LDA gives NiW (Pmm2) ((001) in-plane biaxial strain of -1%) a density of states within about 0.2 eV of the Fermi level of 0.905 states/eV per atom.